Computed values

DD-r²SCAN run on monoclinic HfO2, Te_O, on O bonded to 4 Hf at 2.20 Å on average, magnetization 0 μB per cell at charge +4 and 1 μB per cell at charge +3 (remark: it has rearranged away from the named sites; one charge is never the lowest (negative U); an unsure charge correction; the host also self-traps holes; such barriers missed their lab check, and real ones can be far lower) finished: classical h⁺ capture barrier (CCD curve crossing, q_initial = +3) = 0.53 eV, Marcus-theory energy barrier to hole capture, initial charge +3 = 0.48 eV